Relaxed structures from a DFT study of an As dangling bond (backed by two Ga and one As) near the interface of Al2O3 on As-terminated GaAs(001)

They can include metastable forms and reference structures, such as a clean host or a free molecule. Learned potentials proposed many of the starting structures, and made any amorphous part.

A reaction's end (Al56As56Ga48H5O78, charge +1), relaxed in r2SCAN:
243
Lattice="11.3358 0 0 0 11.3358 0 -0.0883 -0.3394 31.3893" pbc="T T T"
As 9.666 3.452 0.082
H 9.677 0.645 0.188
As 3.594 3.554 0.293
As 1.183 6.665 0.344
As 7.548 7.265 0.329
As 1.096 0.56 0.373
H 0.111 5.583 0.437
As 10.19 10.548 0.468
As 4.889 10.114 0.726
As 6.544 0.584 0.95
Ga 8.546 5.235 1.416
Ga 11.214 2.579 1.691
Ga 5.345 2.683 1.784
Ga 2.715 5.297 1.773
Ga 5.912 8.141 1.887
Ga 2.829 10.994 1.897
Ga 0.193 7.849 2.161
Ga 8.469 10.993 2.292
As 7.058 3.954 3.043
As 4.248 6.749 3.107
As 1.336 3.869 3.232
As 9.781 6.608 3.22
As 4.141 1.147 3.328
As 1.451 9.543 3.317
As 9.964 1.189 3.367
As 7.102 9.477 3.534
Ga 8.405 2.579 4.644
Ga 5.65 5.318 4.553
Ga 2.725 2.525 4.741
Ga 11.265 5.265 4.67
Ga 2.875 8.079 4.683
Ga -0.009 10.992 4.727
Ga 5.597 11.029 4.738
Ga 8.539 8.028 4.818
As 4.231 3.94 6.045
As 1.382 1.058 6.146
As 7.057 1.109 6.079
As 9.841 3.908 6.115
As 1.397 6.684 6.054
As 7.016 6.66 6.115
As 9.938 9.54 6.116
As 4.209 9.558 6.106
Ga 5.623 2.515 7.487
Ga 11.267 2.469 7.523
Ga 2.812 5.309 7.509
Ga 0.018 8.117 7.505
Ga 5.638 8.142 7.511
Ga 2.802 10.971 7.549
Ga 8.477 10.984 7.491
Ga 8.445 5.297 7.555
As 9.872 1.049 8.934
As 4.236 1.081 8.905
As 1.377 3.884 8.906
As 7.03 3.883 8.941
As 4.213 6.742 8.921
As 9.894 6.735 8.902
As 1.391 9.532 8.931
As 7.062 9.566 8.902
Ga 2.803 2.477 10.332
Ga 5.636 5.336 10.336
Ga 11.288 5.302 10.32
Ga 8.479 8.143 10.326
Ga 11.289 10.935 10.332
Ga 5.662 11.009 10.323
Ga 8.45 2.469 10.35
Ga 2.803 8.139 10.364
As 1.385 1.02 11.7
As 4.219 3.93 11.727
As 9.832 3.933 11.734
As 1.374 6.691 11.741
As 4.232 9.598 11.713
As 7.076 1.052 11.78
As 7.075 6.726 11.753
As 9.859 9.544 11.763
Ga 11.245 2.437 13.028
Ga 5.678 2.555 13.125
Ga 11.252 8.068 13.137
Ga 5.672 8.205 13.099
Ga 2.791 5.298 13.186
Ga 2.826 10.992 13.163
Ga 8.481 10.964 13.237
Ga 8.44 5.317 13.264
As 1.349 3.753 14.448
As 9.944 1.081 14.549
As 4.25 1.179 14.496
As 4.276 6.8 14.512
As 1.373 9.477 14.472
As 7.025 9.527 14.627
As 7.026 3.877 14.697
As 9.899 6.712 14.683
Ga 11.22 5.018 15.918
Ga 2.819 8.164 15.936
Ga 0.102 10.963 15.905
Ga 5.65 11.12 15.911
Ga 2.789 2.483 16.001
Ga 5.476 5.299 16.029
Ga 8.528 2.418 16.088
Ga 8.527 8.211 16.126
As 1.909 6.046 17.02
As 9.559 10.143 17.131
As 3.693 10.188 17.152
As 1.839 0.599 17.396
As 3.693 4.329 17.444
As 7.033 1.01 17.542
As 10.118 3.572 17.508
As 7.036 6.684 17.488
H 5.937 2.098 17.72
H 1.412 6.264 18.438
Al 8.691 5.212 18.561
Al 10.046 9.845 19.391
Al 4.251 10.262 19.491
O 9.742 6.12 19.646
Al 6.404 7.397 19.706
O 10.916 8.333 19.931
O 5.083 8.739 20.01
O 5.31 0.294 20.075
O 8.182 4.352 20.129
O 8.419 10.14 20.102
O 2.728 1.998 20.225
O 2.252 7.51 20.202
O 2.584 10.318 20.16
Al 7.273 0.134 20.252
Al 1.483 0.578 20.364
O 5.479 3.253 20.393
O 5.138 6.261 20.431
Al 1.205 9.081 20.367
O 0.067 10.658 20.389
O 8.256 1.611 20.538
Al 4.441 1.802 20.541
O 0.261 1.969 20.575
O 0.359 4.639 20.584
Al 1.551 5.926 20.729
Al 3.953 7.556 20.686
Al 7.244 3.078 20.785
O 2.845 4.696 20.769
O 7.758 7.751 20.766
Al 1.538 3.277 20.89
Al 9.892 4.762 20.878
Al 9.603 7.427 20.877
Al 4.593 4.702 21.099
Al 9.986 1.67 21.252
Al 7.887 9.248 21.828
O 9.7 3.28 22.038
O 9.743 6.062 22.125
O 9.619 8.907 22.123
O 1.078 9.065 22.145
O 7.205 10.924 22.089
O 1.777 0.619 22.242
O 4.39 1.712 22.314
Al 10.946 10.132 22.347
O 3.776 7.719 22.422
O 10.144 0.411 22.467
O 1.334 6.381 22.458
O 7.01 2.928 22.564
O 1.497 3.447 22.837
O 4.844 4.535 22.822
O 4.151 10.247 22.943
Al 3.406 0.393 22.985
Al 2.08 7.92 22.99
O 6.695 8.525 23.142
Al 4.953 8.812 23.238
Al 5.445 2.623 23.406
Al 8.571 3.072 23.386
Al 1.349 1.805 23.514
Al 1.326 5.061 23.63
Al 7.508 0.231 23.718
Al 9.538 5.944 23.838
O 8.632 1.556 24.202
O 11.213 10.344 24.156
O 6 0.948 24.314
O 8.511 4.519 24.351
O 8.764 7.388 24.434
Al 10.048 0.418 24.473
O 2.733 1.134 24.464
O -0.038 1.824 24.544
O 2.76 5.614 24.544
O 8.659 10.421 24.53
Al 4.61 5.066 24.552
O 11.108 5.364 24.575
O 2.066 8.49 24.654
Al 6.75 7.666 24.786
O 4.974 3.335 24.923
O 4.938 8.238 24.914
O 6.295 5.936 25
Al 9.123 8.896 25.304
Al 0.782 9.535 25.37
Al 7.516 4.903 25.816
Al 3.5 8.99 25.775
Al 5.584 0.373 25.933
O 4.225 10.598 25.924
Al 2.835 0.551 26.152
O 7.581 8.508 26.238
Al -0.012 2.01 26.31
Al 2.722 6.042 26.322
O 10.731 8.762 26.265
Al 10.82 5.099 26.369
O 1.88 10.369 26.397
O 10.326 0.539 26.46
O 4.133 5.043 26.458
O 9.024 5.62 26.608
Al 4.738 3.398 26.694
O 4.453 1.527 26.796
O 1.697 1.892 26.784
O 6.961 0.054 26.855
O 10.635 3.475 26.928
O 6.565 3.855 26.947
O 1.111 5.625 26.909
O 3.166 7.678 26.946
Al 7.713 8.367 27.959
Al 11.122 8.696 28.075
Al 10.34 0.346 28.222
O 3.772 3.154 28.407
Al 8.862 5.636 28.39
Al 1.71 2.362 28.53
O 7.439 6.711 28.494
Al 6.931 0.154 28.563
O 9.411 8.601 28.596
Al 4.449 1.396 28.692
O 11.202 1.785 28.748
Al 6.822 3.57 28.713
O 1.035 7.615 28.656
Al 2.966 7.701 28.744
O 0.188 10.354 28.664
O 10.556 5.499 28.764
Al 1.042 5.731 28.801
O 8.501 3.997 28.88
O 5.148 -0.236 28.975
O 8.775 0.039 28.989
O 2.67 0.893 29.003
O 6.243 1.926 28.951
Al 10.554 3.547 29.096
O 1.084 3.906 29.128
O 2.889 5.893 29.064
O 7.095 9.522 29.172
O 4.852 7.77 29.284
O 5.659 4.844 29.397
O 2.962 9.425 29.35
Al 1.778 10.749 29.498
Al 3.894 4.486 29.613
Al 6.116 6.549 29.744
Al 4.788 9.537 29.706
Al 8.783 9.776 29.853
H 6.954 0.347 30.91

A reaction's end (Al56As56Ga48H5O78, charge +1), relaxed in r2SCAN:
243
Lattice="11.3358 0 0 0 11.3358 0 -0.0883 -0.3394 31.3893" pbc="T T T"
H 8.449 2.612 0.061
As 3.67 3.517 0.278
As 10.328 4.291 0.263
As 0.94 6.356 0.323
As 7.508 7.373 0.32
As 0.861 0.406 0.389
As 6.639 0.536 0.462
As 10.294 10.057 0.591
As 4.856 10.181 0.711
H 0.141 5.201 1.197
Ga 5.494 2.481 1.624
Ga 8.469 5.512 1.637
Ga 0.012 2.486 1.749
Ga 2.782 5.21 1.751
Ga 11.29 8.106 1.829
Ga 5.86 8.252 1.882
Ga 2.788 11.018 1.883
Ga 8.417 11.059 1.992
As 7.052 3.929 2.966
As 4.229 6.779 3.05
As 9.883 1.195 3.242
As 1.45 9.478 3.226
As 4.165 1.167 3.262
As 1.393 3.864 3.266
As 9.843 6.766 3.256
As 7.142 9.588 3.441
Ga 5.65 5.335 4.478
Ga 8.425 2.616 4.59
Ga 11.286 5.312 4.634
Ga 2.865 8.096 4.641
Ga -0.004 11 4.584
Ga 2.802 2.519 4.733
Ga 5.611 11.054 4.662
Ga 8.511 8.143 4.787
As 7.059 1.145 6.022
As 4.263 3.975 6.02
As 1.409 6.714 6.03
As 7.016 6.697 6.041
As 4.219 9.583 6.043
As 1.377 1.057 6.061
As 9.856 3.941 6.058
As 9.951 9.614 6.071
Ga 8.482 11.036 7.448
Ga 5.648 2.542 7.455
Ga 11.282 2.484 7.459
Ga 2.825 5.335 7.479
Ga 8.447 5.332 7.493
Ga 0.017 8.162 7.458
Ga 5.634 8.166 7.458
Ga 2.801 10.984 7.486
As 7.068 9.592 8.848
As 4.236 1.101 8.851
As 9.883 1.086 8.895
As 1.386 3.899 8.858
As 7.047 3.917 8.904
As 4.223 6.77 8.889
As 9.895 6.765 8.851
As 1.4 9.559 8.894
Ga 2.81 2.493 10.293
Ga 8.463 2.5 10.318
Ga 11.292 5.323 10.272
Ga 5.644 5.361 10.304
Ga 2.808 8.163 10.332
Ga 8.48 8.169 10.284
Ga 5.664 11.03 10.276
Ga 11.295 10.962 10.294
As 1.391 1.042 11.669
As 7.081 1.073 11.739
As 4.226 3.947 11.692
As 9.844 3.959 11.707
As 1.377 6.71 11.705
As 7.083 6.751 11.722
As 4.24 9.62 11.682
As 9.864 9.566 11.726
Ga 11.251 2.455 13.005
Ga 5.682 2.57 13.096
Ga 11.254 8.087 13.106
Ga 5.678 8.226 13.073
Ga 2.831 11.012 13.135
Ga 2.795 5.313 13.155
Ga 8.445 5.34 13.237
Ga 8.484 10.982 13.205
As 1.355 3.771 14.427
As 1.376 9.496 14.447
As 9.947 1.093 14.528
As 4.256 1.194 14.475
As 4.282 6.816 14.486
As 7.031 9.545 14.608
As 7.031 3.893 14.67
As 9.902 6.733 14.662
Ga 11.223 5.036 15.897
Ga 2.823 8.179 15.909
Ga 0.106 10.977 15.892
Ga 5.655 11.137 15.896
Ga 2.793 2.497 15.983
Ga 5.48 5.313 16.01
Ga 8.529 2.431 16.07
Ga 8.532 8.227 16.116
As 1.912 6.065 17.001
As 9.573 10.15 17.135
As 3.697 10.198 17.14
As 1.846 0.611 17.386
As 3.696 4.346 17.428
As 7.034 1.025 17.535
As 10.125 3.582 17.487
As 7.044 6.686 17.488
H 5.935 2.11 17.708
H 1.423 6.293 18.419
Al 8.692 5.201 18.565
Al 10.04 9.833 19.4
Al 4.242 10.246 19.485
O 9.733 6.105 19.665
Al 6.395 7.382 19.71
O 10.903 8.32 19.95
O 5.069 8.72 20.011
O 5.311 0.269 20.085
O 8.183 4.325 20.132
O 8.41 10.12 20.115
O 2.242 7.49 20.221
O 2.578 10.303 20.169
Al 7.268 0.113 20.271
O 2.731 1.975 20.26
Al 1.482 0.557 20.397
O 5.476 3.228 20.405
O 5.131 6.242 20.442
Al 1.195 9.065 20.383
O 0.062 10.643 20.406
O 8.259 1.585 20.552
Al 4.445 1.774 20.567
O 0.262 1.948 20.596
O 0.354 4.62 20.597
Al 1.544 5.906 20.748
Al 3.947 7.538 20.699
Al 7.244 3.052 20.792
O 2.839 4.675 20.788
O 7.742 7.733 20.784
Al 1.533 3.258 20.912
Al 9.885 4.744 20.892
Al 9.591 7.411 20.894
Al 4.591 4.679 21.109
Al 9.987 1.643 21.271
Al 7.871 9.226 21.85
O 9.699 3.256 22.048
O 9.735 6.044 22.142
O 9.604 8.886 22.143
O 7.198 10.908 22.111
O 1.071 9.049 22.162
O 1.776 0.602 22.276
O 4.413 1.671 22.342
O 3.771 7.698 22.437
Al 10.934 10.103 22.374
O 10.149 0.387 22.494
O 1.321 6.363 22.475
O 7.009 2.887 22.574
O 4.843 4.5 22.83
O 1.478 3.433 22.866
Al 3.404 0.377 23.018
Al 2.074 7.899 23.005
O 4.117 10.217 22.999
O 6.681 8.513 23.168
Al 4.938 8.789 23.27
Al 5.455 2.592 23.437
Al 8.57 3.048 23.391
Al 1.349 1.79 23.546
Al 7.503 0.215 23.741
Al 1.309 5.051 23.656
Al 9.526 5.932 23.858
O 8.638 1.54 24.218
O 11.185 10.292 24.192
O 8.488 4.503 24.337
O 6.02 0.926 24.392
Al 10.04 0.39 24.505
O 2.747 1.141 24.491
O 2.768 5.593 24.54
O 8.757 7.38 24.458
O -0.031 1.776 24.587
Al 4.609 5.049 24.551
O 11.095 5.372 24.612
O 8.642 10.409 24.565
O 2.051 8.437 24.676
Al 6.738 7.663 24.819
O 5.003 3.331 24.948
O 4.922 8.228 24.948
O 6.276 5.928 24.999
Al 9.122 8.882 25.333
Al 0.775 9.486 25.396
Al 7.485 4.877 25.795
Al 3.484 9.014 25.808
Al 5.643 0.366 26.043
O 4.272 10.598 25.98
Al 2.872 0.535 26.169
Al 2.737 6.057 26.304
O 7.577 8.508 26.265
O 10.726 8.731 26.313
Al -0.015 1.96 26.352
Al 10.817 5.149 26.425
O 1.928 10.328 26.364
O 10.297 0.513 26.505
O 4.132 5.039 26.473
O 8.963 5.582 26.591
Al 4.737 3.395 26.718
O 4.46 1.536 26.842
O 1.694 1.841 26.823
O 10.638 3.474 26.905
O 1.145 5.639 26.91
O 6.993 0.095 27.028
O 6.574 3.849 26.979
O 3.153 7.68 26.969
Al 7.714 8.403 27.993
Al 11.098 8.691 28.136
Al 10.301 0.316 28.279
O 3.716 3.162 28.428
Al 8.82 5.631 28.364
Al 1.779 2.383 28.542
O 7.432 6.723 28.504
O 10.552 5.513 28.56
Al 4.436 1.399 28.749
Al 6.83 3.565 28.739
O 1.017 7.603 28.725
O 9.392 8.623 28.653
O 0.196 10.357 28.66
Al 6.908 0.138 28.764
O 11.126 1.804 28.753
Al 10.571 3.562 28.839
Al 1.05 5.734 28.811
Al 2.959 7.704 28.761
O 8.547 3.969 28.937
O 5.092 -0.244 28.978
O 6.205 1.958 29.027
O 1.057 3.908 29.048
O 2.649 0.9 29.082
O 8.798 0.018 29.163
O 2.877 5.906 29.153
O 7.069 9.505 29.224
O 4.829 7.774 29.278
O 5.672 4.856 29.4
O 2.921 9.421 29.368
Al 1.748 10.751 29.549
Al 3.905 4.489 29.65
Al 6.099 6.573 29.737
Al 4.747 9.538 29.73
Al 8.735 9.738 30.011
H 8.674 1.854 30.914

A reaction's end (Al56As56Ga48H5O78, charge +1), relaxed in r2SCAN:
243
Lattice="11.3358 0 0 0 11.3358 0 -0.0883 -0.3394 31.3893" pbc="T T T"
As 9.616 3.457 0.067
As 0.828 0.431 0.345
As 3.645 3.528 0.264
As 1.125 6.54 0.278
As 7.57 7.279 0.318
H 0.04 5.497 0.497
As 10.31 10.02 0.541
As 4.768 10.557 0.566
As 6.643 0.755 0.923
Ga 8.613 5.252 1.443
H 5.222 9.446 1.506
Ga 11.131 2.515 1.658
Ga 2.66 5.227 1.69
Ga 5.38 2.767 1.797
Ga 0.045 8.07 1.824
Ga 2.639 11.164 1.941
Ga 6.085 7.783 2.109
Ga 8.582 10.916 2.083
As 7.083 4.001 3.066
As 4.182 6.657 3.116
As 9.851 6.686 3.143
As 1.296 3.832 3.183
As 9.921 1.141 3.321
As 4.132 1.206 3.307
As 1.447 9.494 3.254
As 7.117 9.531 3.446
Ga 8.409 2.563 4.617
Ga 5.647 5.299 4.596
Ga 11.267 5.292 4.594
Ga 2.703 2.551 4.729
Ga 8.552 8.042 4.746
Ga 2.86 8.09 4.66
Ga 0.001 10.966 4.665
Ga 5.575 11.035 4.691
As 7.04 1.108 6.043
As 1.388 6.684 6.022
As 1.365 1.054 6.106
As 4.209 3.938 6.059
As 9.849 3.924 6.057
As 7.026 6.696 6.083
As 9.931 9.549 6.078
As 4.207 9.562 6.071
Ga 5.616 2.506 7.475
Ga 11.26 2.481 7.482
Ga 2.798 5.328 7.502
Ga 8.45 5.302 7.512
Ga 0.007 8.118 7.472
Ga 5.639 8.159 7.49
Ga 2.792 10.977 7.516
Ga 8.47 10.99 7.458
As 4.225 1.077 8.888
As 9.866 1.061 8.899
As 1.368 3.887 8.883
As 7.03 3.892 8.907
As 9.89 6.735 8.876
As 4.212 6.757 8.9
As 1.383 9.536 8.9
As 7.061 9.577 8.883
Ga 2.796 2.482 10.314
Ga 8.447 2.478 10.325
Ga 5.635 5.342 10.312
Ga 11.283 5.305 10.302
Ga 8.477 8.146 10.304
Ga 2.797 8.15 10.344
Ga 11.283 10.945 10.302
Ga 5.658 11.014 10.309
As 1.378 1.025 11.681
As 4.217 3.935 11.705
As 9.828 3.937 11.719
As 1.371 6.697 11.721
As 7.073 6.731 11.734
As 4.228 9.603 11.699
As 9.857 9.552 11.74
As 7.074 1.062 11.76
Ga 11.24 2.441 13.016
Ga 5.675 2.562 13.11
Ga 11.25 8.076 13.12
Ga 5.671 8.21 13.086
Ga 2.822 10.999 13.149
Ga 2.79 5.304 13.17
Ga 8.436 5.323 13.249
Ga 8.48 10.97 13.22
As 1.347 3.76 14.434
As 9.941 1.084 14.541
As 4.248 1.184 14.484
As 4.277 6.804 14.501
As 1.37 9.484 14.46
As 7.025 9.534 14.616
As 7.023 3.883 14.685
As 9.895 6.72 14.668
Ga 11.218 5.026 15.905
Ga 2.818 8.17 15.923
Ga 0.101 10.968 15.9
Ga 5.649 11.127 15.903
Ga 2.786 2.489 15.99
Ga 5.476 5.305 16.024
Ga 8.525 2.424 16.081
Ga 8.527 8.217 16.121
As 1.907 6.055 17.01
As 9.564 10.143 17.135
As 3.692 10.193 17.147
As 1.84 0.605 17.391
As 3.69 4.335 17.436
As 7.03 1.017 17.539
As 10.12 3.578 17.498
As 7.041 6.684 17.491
H 5.933 2.103 17.715
H 1.415 6.281 18.428
Al 8.697 5.211 18.571
Al 10.044 9.843 19.399
Al 4.247 10.262 19.49
O 9.742 6.117 19.664
Al 6.403 7.396 19.71
O 10.911 8.332 19.944
O 5.078 8.737 20.011
O 5.31 0.29 20.082
O 8.187 4.345 20.138
O 8.416 10.137 20.11
O 2.729 1.991 20.243
O 2.247 7.503 20.216
O 2.581 10.316 20.168
Al 7.271 0.131 20.264
Al 1.482 0.573 20.386
O 5.48 3.25 20.405
O 5.136 6.259 20.438
Al 1.201 9.078 20.379
O 0.064 10.656 20.402
O 8.257 1.606 20.549
Al 4.443 1.797 20.555
O 0.261 1.965 20.59
O 0.36 4.635 20.598
Al 1.552 5.919 20.749
Al 3.951 7.555 20.693
Al 7.246 3.073 20.795
O 2.846 4.689 20.785
O 7.754 7.748 20.777
Al 1.538 3.272 20.909
Al 9.893 4.76 20.897
Al 9.601 7.424 20.893
Al 4.596 4.701 21.111
Al 9.987 1.664 21.267
Al 7.882 9.244 21.84
O 9.701 3.275 22.05
O 9.747 6.06 22.146
O 9.615 8.905 22.137
O 7.205 10.923 22.101
O 1.075 9.061 22.157
O 1.776 0.617 22.263
O 4.398 1.705 22.328
O 3.777 7.718 22.43
Al 10.943 10.127 22.365
O 10.148 0.409 22.486
O 1.336 6.374 22.477
O 7.013 2.922 22.576
O 4.848 4.535 22.833
O 1.491 3.444 22.86
Al 3.407 0.393 23.002
Al 2.081 7.915 23
O 4.144 10.243 22.967
O 6.694 8.526 23.155
Al 4.951 8.809 23.252
Al 5.447 2.622 23.42
Al 8.573 3.069 23.398
Al 1.349 1.801 23.539
Al 7.512 0.231 23.729
Al 1.326 5.059 23.658
Al 9.547 5.944 23.864
O 8.637 1.555 24.216
O 11.207 10.332 24.178
O 6.01 0.946 24.34
O 8.513 4.517 24.357
Al 10.048 0.414 24.499
O 2.741 1.136 24.482
O 8.764 7.391 24.45
O 8.656 10.42 24.547
O -0.032 1.809 24.582
Al 4.61 5.068 24.565
O 11.114 5.369 24.61
O 2.762 5.607 24.567
O 2.065 8.476 24.665
Al 6.75 7.668 24.801
O 4.967 3.334 24.933
O 4.937 8.237 24.927
O 6.299 5.937 25.009
Al 9.125 8.896 25.321
Al 0.785 9.52 25.384
Al 7.52 4.902 25.819
Al 3.496 9 25.788
Al 5.612 0.373 25.967
O 4.254 10.596 25.952
Al 2.855 0.545 26.164
O 7.58 8.514 26.259
O 10.733 8.754 26.285
Al -0.011 1.995 26.351
Al 10.84 5.112 26.418
Al 2.73 6.041 26.351
O 1.91 10.35 26.389
O 10.312 0.532 26.496
O 4.149 5.05 26.473
O 9.022 5.622 26.609
Al 4.74 3.4 26.703
O 4.465 1.528 26.813
O 1.703 1.864 26.817
O 7.002 0.071 26.889
O 6.571 3.852 26.948
O 10.646 3.476 26.954
O 1.129 5.632 26.954
O 3.177 7.684 26.959
Al 7.722 8.389 27.981
Al 11.123 8.694 28.096
Al 10.34 0.331 28.261
O 3.78 3.16 28.41
Al 8.865 5.642 28.384
O 7.458 6.729 28.521
Al 6.958 0.185 28.596
Al 1.709 2.352 28.56
O 9.407 8.625 28.615
Al 4.45 1.413 28.709
Al 6.831 3.579 28.713
O 10.56 5.508 28.741
O 1.049 7.633 28.684
O 0.205 10.35 28.661
O 11.199 1.782 28.756
Al 2.969 7.71 28.75
O 5.168 -0.216 28.95
O 8.507 4.005 28.87
Al 1.052 5.743 28.889
O 6.255 1.941 28.965
O 8.795 0.023 29.088
O 2.673 0.895 29.063
Al 10.556 3.549 29.08
O 1.085 3.899 29.147
O 2.916 5.905 29.076
O 7.082 9.519 29.221
O 4.874 7.769 29.291
O 3 9.435 29.349
O 5.676 4.851 29.395
Al 1.781 10.734 29.526
Al 3.909 4.492 29.616
Al 4.861 9.534 29.637
Al 6.125 6.546 29.744
Al 8.792 9.75 29.937
H 6.93 0.587 30.859

A reaction's end (Al56As56Ga48H5O78, charge +1), relaxed in r2SCAN:
243
Lattice="11.3358 0 0 0 11.3358 0 -0.0883 -0.3394 31.3893" pbc="T T T"
H 8.101 7.8 0.211
As 3.76 3.566 0.293
As 10.202 3.958 0.253
As 1.143 6.513 0.317
As 1.067 0.42 0.44
As 6.733 0.575 0.46
H 11.319 5.224 0.478
As 7.071 6.725 0.52
As 10.499 10.168 0.489
As 4.976 10.16 0.658
Ga 5.556 2.455 1.621
Ga 0.071 2.412 1.736
Ga 2.775 5.261 1.708
Ga 8.589 5.167 1.75
Ga 0.06 8.176 1.754
Ga 2.924 10.975 1.896
Ga 8.566 11.038 1.908
Ga 5.8 8.244 1.982
As 7.067 3.805 3.101
As 4.227 6.738 3.136
As 1.427 3.856 3.226
As 9.917 6.738 3.159
As 4.248 1.148 3.275
As 9.959 1.142 3.28
As 1.529 9.471 3.258
As 7.255 9.564 3.383
Ga 5.689 5.307 4.525
Ga -0.01 5.294 4.592
Ga 0.065 10.965 4.602
Ga 5.7 11.012 4.636
Ga 2.831 2.503 4.699
Ga 8.492 2.523 4.653
Ga 2.884 8.069 4.692
Ga 8.58 8.082 4.733
As 4.291 3.932 6.032
As 7.079 6.68 6.042
As 4.285 9.562 6.043
As 1.432 1.042 6.068
As 7.113 1.072 6.065
As 9.913 3.922 6.058
As 1.426 6.673 6.051
As 9.997 9.56 6.061
Ga -0.004 2.466 7.457
Ga 5.686 2.5 7.457
Ga 2.857 5.299 7.484
Ga 8.497 5.305 7.491
Ga 0.047 8.126 7.467
Ga 5.689 8.144 7.457
Ga 2.859 10.965 7.477
Ga 8.539 10.971 7.462
As 4.278 1.073 8.865
As 9.931 1.056 8.889
As 1.425 3.87 8.874
As 7.088 3.889 8.895
As 4.265 6.743 8.879
As 9.93 6.736 8.868
As 1.443 9.537 8.882
As 7.111 9.555 8.87
Ga 2.848 2.468 10.3
Ga 8.502 2.469 10.306
Ga -0.008 5.296 10.28
Ga 5.682 5.333 10.296
Ga 2.845 8.142 10.318
Ga 8.516 8.136 10.297
Ga 0.004 10.939 10.287
Ga 5.704 11.002 10.282
As 1.427 1.015 11.672
As 7.119 1.054 11.737
As 4.263 3.925 11.692
As 9.873 3.929 11.707
As 1.415 6.692 11.701
As 7.114 6.722 11.725
As 9.902 9.548 11.724
As 4.273 9.594 11.678
Ga 11.284 2.43 13.003
Ga 5.718 2.55 13.093
Ga 11.284 8.069 13.102
Ga 5.707 8.2 13.068
Ga 2.865 10.986 13.134
Ga 2.827 5.297 13.151
Ga 8.474 5.314 13.236
Ga 8.517 10.964 13.2
As 1.379 3.758 14.421
As 1.406 9.474 14.443
As 9.97 1.078 14.531
As 4.286 1.176 14.465
As 4.309 6.801 14.483
As 7.053 9.533 14.598
As 7.056 3.878 14.671
As 9.928 6.716 14.655
Ga 11.246 5.024 15.896
Ga 2.852 8.165 15.912
Ga 0.14 10.968 15.883
Ga 5.679 11.124 15.894
Ga 2.821 2.483 15.969
Ga 5.502 5.3 16.009
Ga 8.551 2.422 16.07
Ga 8.536 8.209 16.105
As 1.939 6.05 16.996
As 9.618 10.108 17.122
As 3.718 10.193 17.141
As 1.869 0.608 17.371
As 3.72 4.328 17.422
As 7.056 1.015 17.527
As 10.135 3.586 17.49
As 7.042 6.691 17.488
H 5.961 2.101 17.689
H 1.458 6.284 18.414
Al 8.691 5.207 18.564
Al 10.026 9.851 19.411
Al 4.23 10.266 19.497
O 9.722 6.117 19.664
Al 6.376 7.399 19.71
O 10.885 8.335 19.95
O 5.055 8.739 20.015
O 5.299 0.296 20.082
O 8.175 4.333 20.124
O 8.395 10.139 20.107
O 2.222 7.504 20.221
O 2.561 10.319 20.168
Al 7.252 0.127 20.29
O 2.707 1.987 20.255
Al 1.462 0.571 20.417
O 5.46 3.251 20.406
O 5.108 6.263 20.434
Al 1.176 9.081 20.387
O 0.049 10.66 20.398
O 8.236 1.603 20.562
Al 4.424 1.798 20.565
O 0.24 1.962 20.6
O 0.338 4.634 20.601
Al 3.926 7.561 20.704
Al 7.226 3.074 20.8
O 2.822 4.686 20.786
Al 1.529 5.919 20.758
O 7.726 7.749 20.779
Al 1.514 3.271 20.922
Al 9.872 4.758 20.897
Al 9.575 7.425 20.891
Al 4.573 4.703 21.112
Al 9.968 1.658 21.283
Al 7.851 9.233 21.86
O 9.679 3.273 22.054
O 9.719 6.061 22.14
O 9.586 8.901 22.139
O 7.185 10.918 22.114
O 1.048 9.064 22.165
O 1.752 0.619 22.283
O 4.38 1.708 22.336
O 3.745 7.723 22.441
Al 10.912 10.114 22.395
O 10.133 0.399 22.498
O 1.306 6.376 22.482
O 6.989 2.927 22.58
O 4.823 4.548 22.831
O 1.456 3.445 22.872
Al 3.387 0.402 23.021
Al 2.049 7.917 23.017
O 4.122 10.252 22.953
O 6.659 8.524 23.166
Al 4.915 8.816 23.27
Al 5.429 2.618 23.434
Al 8.551 3.068 23.402
Al 1.316 1.802 23.562
Al 7.478 0.229 23.748
Al 1.294 5.063 23.666
Al 9.517 5.955 23.856
O 8.612 1.552 24.216
O 11.157 10.303 24.209
O 8.488 4.525 24.347
O 5.985 0.958 24.361
Al 10.011 0.403 24.532
O 2.719 1.152 24.492
O 8.751 7.4 24.455
O -0.066 1.795 24.604
Al 4.578 5.08 24.559
O 11.08 5.383 24.612
O 2.733 5.616 24.566
O 8.614 10.417 24.568
O 2.025 8.473 24.679
Al 6.711 7.683 24.821
O 4.934 3.35 24.931
O 4.898 8.254 24.945
O 6.265 5.948 25.001
Al 9.103 8.895 25.349
Al 0.746 9.506 25.424
Al 7.483 4.906 25.796
Al 3.455 9.034 25.814
Al 5.597 0.405 26.012
O 4.241 10.622 25.954
Al 2.836 0.562 26.176
Al 2.701 6.064 26.347
O 7.557 8.5 26.269
O 10.694 8.757 26.34
Al -0.059 1.979 26.38
Al 10.8 5.151 26.417
O 1.904 10.352 26.38
O 10.262 0.519 26.513
O 4.12 5.068 26.474
O 8.959 5.62 26.619
Al 4.702 3.414 26.701
O 4.421 1.562 26.82
O 1.66 1.876 26.808
O 10.6 3.498 26.934
O 6.56 3.847 26.925
O 1.097 5.653 26.945
O 6.972 0.162 26.961
O 3.127 7.7 26.969
Al 7.693 8.431 27.999
Al 11.057 8.729 28.18
Al 10.271 0.316 28.295
O 3.659 3.175 28.402
Al 8.814 5.64 28.393
Al 1.73 2.399 28.535
O 7.458 6.764 28.604
Al 6.871 0.182 28.693
Al 4.394 1.434 28.733
O 11.114 1.808 28.73
Al 6.808 3.566 28.683
O 10.519 5.521 28.692
O 0.993 7.64 28.723
O 9.341 8.697 28.678
O 0.2 10.389 28.674
Al 2.934 7.73 28.765
Al 10.529 3.559 28.911
O 8.499 3.98 28.917
Al 1.015 5.763 28.876
O 5.058 -0.186 28.952
O 2.624 0.924 29.048
O 6.168 1.982 28.99
O 8.735 0.045 29.139
O 1.025 3.916 29.107
O 2.866 5.914 29.095
O 6.919 9.555 29.101
O 5.618 4.839 29.278
O 4.822 7.753 29.259
O 2.971 9.441 29.355
Al 1.78 10.757 29.538
Al 3.865 4.491 29.614
Al 4.866 9.542 29.645
Al 6.029 6.518 29.666
Al 8.638 9.807 30.063
H 8.051 9.009 31.316
